β-silicon nitride, point defect Ir_{i}, S = 1/2 center with charge -2 and symmetry close to C_3h
functional: HSE06
remark: this charge is never the stable one
net spin on all the Ir atoms: 0.36 electrons
net spin on all the N atoms: 0.48 electrons
net spin on all the Si atoms: 0.16 electrons